Within DFT-PBEsol, Hf3O8W in Pmmm ((001) in-plane biaxial strain of +1%) is found to have a ΔE vs. the undeformed cell of 2.733 meV per atom and an avg. in-plane stress (+ = tension) of 4.237 GPa.
Within DFT-r2SCAN, As2Mg4Te in P-6m2 is found to have a volume per atom of 29.6 Å³/atom.
AlN2Sc in P3m1 was studied in PBE0, where its computed bandgap energy equals 5.25 eV.
Within DFT-HSE06, AlGaIn4P6 in Cm (ε = +3% along [100], all other strain components zero) is found to have a computed minimum direct energy gap of 1.695 eV.